| Compound | Symmetry | Case | Functional | Remark | Result |
|---|---|---|---|---|---|
| reaction H2* + Cl* → HCl* + H* on Rh(111) precovered with 6.0 I per nm² | - | A = 1.01 nm² | harmonic transition-state theory on r²SCAN+rVV10//rev-vdW-DF2 | the same calculation in rev-vdW-DF2 missed its lab check on clean surfaces' barriers; DFT didn't follow the whole path; the slab's lower magnetic state isn't used | log10(k_f/s⁻¹) at 200 °C, per site at unit coverages -0.9; log10(k_f/s⁻¹) at 300 °C, per site at unit coverages 1.4; log10(k_f/s⁻¹) at 400 °C, per site at unit coverages 3.1; log10 k_b (s⁻¹ per site, unit coverages) at 300 °C 4.9 |
| Os | P63/mmc | free-standing 2.38 nm thick (0001) film, 11 atomic layers | RPBE on rescaled r²SCAN geometries | - | Fermi-level DOS per atom 0.733 states/(eV atom) |